formula  space group  functional  V/N [A^3/atom]
AuRb2Br3Cl  #38  MACE-MPA-0 (machine-learned potential)  39.3